crystal	symmetry	case	theory	remark	result
amorphous mixed oxide of indium, gallium and zinc in the atomic proportions 4:2:3	-	Ga atom (with a share of the trapped electrons; neighbours O at 1.89, 1.92 and 1.92 Å; nearest metal Zn at 2.53 Å; 1.62 Å from the defect) at an O vacancy (charge 0; the missing O was bonded to 1 In, 1 Ga and 1 Zn; nearest metals Ga at 1.6 Å, Zn at 1.7 Å, In at 2.3 Å, In at 3.0 Å and Zn at 3.1 Å)	HSE06 ΔSCF on r²SCAN geometries	not checked against measurements; a learned potential made the glass	Ga 2p core-level binding energy shift relative to the Ga average in the defect-free film -0.56 eV
Ge (Fd-3m) with Sb on 3.12% of the Ge sites (1.4×10²¹ cm⁻³)	-	periodic array of neutral dopants, at the undoped r2SCAN lattice, no spin-orbit coupling, conduction band edge taken at L	LAK on r²SCAN geometries	not checked against measurements; the sampled k-points may miss some valleys	εF − εc 0.466 eV
the reaction SiHOC(CH3)(CHC(CH3)(O))* → SiOC(CH3)(CHC(CH3)(O))* + H* on Ni/Si-terminated NiSi(111)	-	-	harmonic transition-state theory on RPBE//rev-vdW-DF2	the saddle has no imaginary mode on a rigid slab; the saddle is mainly another motion than the bond's breaking	log10 k_fwd (s⁻¹) at 200 °C 4.4; log10 k_fwd (s⁻¹) at 300 °C 5.7; log10 k_fwd (s⁻¹) at 400 °C 6.6
Al(CH3)(ads) on Ru(10-11)	-	surface cell area 0.93 nm²	rev-vdW-DF2	not checked against measurements	mean formation energy per adsorbate at 1.1 per nm², against Al(s), CH4(g) and H2(g) -1.50 eV; mean formation energy per adsorbate at 2.2 per nm², against Al(s), CH4(g) and H2(g) -1.53 eV; mean formation energy per adsorbate at 5.4 per nm², against Al(s), CH4(g) and H2(g) -1.52 eV; mean formation energy per adsorbate at 6.5 per nm², against Al(s), CH4(g) and H2(g) -1.49 eV; mean formation energy per adsorbate at 7.6 per nm², against Al(s), CH4(g) and H2(g) -1.42 eV; mean formation energy per adsorbate at 8.6 per nm², against Al(s), CH4(g) and H2(g) -1.35 eV
Ir(111)-(2×2)-O (θ = 1/4, fcc sites)	-	C atom (in C4F5; bonded to F and C, and to O of the surface) of reacted hexafluorobutadiene (split into F (on Ir) and C4F5 (on Ir and O)), coverage = 0.98/nm2	r²SCAN ΔSCF on r²SCAN+rVV10 geometries	not checked against measurements; other products may be lower	C 1s binding energy shift with respect to C bound to 2 F and another C in gaseous C4F6 (adsorbate-free surface's work function added) -2.57 eV; initial-state C 1s CLS vs C bonded to 2 F and C in C4F6(g), with the adsorbate-free surface work function Φ added 0.59 eV; final-state contribution ΔE_final to the C 1s BE shift from C bonded to 2 F and C in gaseous C4F6 (vacuum-referenced by adding the adsorbate-free surface's work function) -3.16 eV
monoclinic (P21/c) ZrO2 with Gd on 6.25% of cation sites and F on 3.12% of anion sites	-	unstressed, disorder represented by a single Zr30Gd2O62F2 quasirandom cell	r²SCAN	-	mean strain-clamped static permittivity, electronic plus ionic 19.9; lowest eigenvalue of the clamped static dielectric tensor 16.5; intermediate principal low-frequency dielectric constant at constant strain, ionic plus electronic 21.0; largest eigenvalue of the static dielectric tensor at fixed strain 22.2
Dy2O3	Ia-3	S on O's site	r²SCAN	-	QTAIM charge of the S atom with the defect in the +6 charge state 2.55 e; QTAIM charge of the S atom with the defect in the +4 charge state 0.96 e; QTAIM charge of the S atom with the defect in the +2 charge state -0.30 e; QTAIM charge of the S atom with the defect in the 0 charge state -1.29 e; QTAIM charge of the S atom with the defect in the -1 charge state -1.31 e
Al3Hf	I4/mmm	interstitial Hf, in an open site, not as a dumbbell, lowest such form found, D022 structure	PBEsol + dilute-defect thermodynamics	not checked against measurements	effective formation energy at 300 °C in the stoichiometric crystal 3.86 eV; apparent defect formation energy at 300 °C, 0.2 at.% excess Al 5.30 eV; apparent defect formation energy at 300 °C, 0.2 at.% excess Hf 3.06 eV
Si (silicon)	-	complex formed by a hydrogen interstitial and a lattice vacancy (H_i–V_Si), charge 0, Cs symmetry, local vibrational mode: the 3rd highest of 3, a bend or wag of H across its bond to Si	r²SCAN	-	vibrational frequency in the harmonic approximation 590 cm⁻¹; harmonic mode frequency ω (64-site supercell, Brillouin zone sampled at one point) 590 cm⁻¹
amorphous mixed oxide of indium, gallium and zinc in the atomic proportions 5:1:6	-	O atom (bonded to 2 In and 1 Zn; 3.53 Å from the defect) at an O vacancy (charge 0; the missing O was bonded to 2 In and 2 Zn; nearest metals In at 1.6 Å, Zn at 1.8 Å, Zn at 2.1 Å, In at 2.3 Å and Ga at 3.7 Å)	HSE06 on r²SCAN geometries	such values missed their lab check; a learned potential made the glass	electric quadrupole coupling constant C_Q of the O-17 nucleus 4.91 MHz
a-HfO2 (6.7 OH/nm²)	-	O atom (in CO2; bonded to C, and to Hf of the surface) of reacted CO2 (turned into CHO3 (with OH from the slab, on Hf)), coverage = 0.84/nm2	r²SCAN ΔSCF on r²SCAN+rVV10 geometries	its lab check passed, but had no case like this; one small patch, and a learned potential made the glass; other products may be lower	O 1s BE (vs. E_vac of the adsorbate-free surface, one-point calibration to experiment) 536.27 eV; ΔBE(O 1s) vs. the substrate peak 1.92 eV; O 1s core-level shift excluding final-state screening, relative to the same line of the substrate 0.77 eV; ΔBE_final(O 1s) vs. substrate peak 1.15 eV
the first intermediate in the aqueous cleavage of the Si-N bond of SiF3-NHSi(OH)3 (a cluster model of silicon nitride) by OH⁻	-	3 further explicit waters, etchant at 1 mol/L, associative path; at this point: adduct	B3LYP-D4/C-PCM	-	distance between the central Si and the leaving N 1.743 Å; length of the new Si-O bond 1.683 Å; angle between the newly formed bond and the leaving-group bond 124 °
β-silicon nitride	-	oxygen interstitial (O_i), charge -1, spin 1/2, about Cs symmetry, nucleus: Si with 4 N at 1.72 to 1.74 Å, 2.82 Å from the atom with the most spin, mean of 2 alike	r²SCAN on HSE06 geometries	this charge is never the stable one	integrated spin magnetization in the atom's Voronoi volume -0.001 electrons
Zn substituting for one Al atom in the first atomic layer of Al-terminated γ-TiAl(110)	-	indices given with respect to the four-atom unit cell	rev-vdW-DF2	-	vertical position of Zn above the clean surface's outermost atoms 0.00 Å; off-centre displacement of the zinc atom 0.00 Å; shortest Zn–Al distance 2.75 Å; shortest Zn–Ti distance 2.80 Å; q_Bader(Zn) -0.56 e; largest atomic displacement in the host lattice 0.03 Å
the gas-phase dissociative ionization e⁻ + GeF(OH)2 → Ge(OH)2⁺ + F + 2 e⁻	-	-	r²SCAN-D4//ωB97X-D3(BJ)	not checked against measurements	thermochemical onset at 0 K 12.81 eV
vacancy-compensated Yb-doped Pca2₁ Hf0.5Zr0.5O2, Yb on 12.5% of cation sites and vacancies on 3.12% of O sites	-	stress-free cell, one SQS of composition Hf14Zr14Yb4O62, uniform +P to -P reversal, polar ↔ spacer layers	HSE06 on r²SCAN+rVV10 geometries	4f levels left out	computed bandgap (at the transition state) 5.26 eV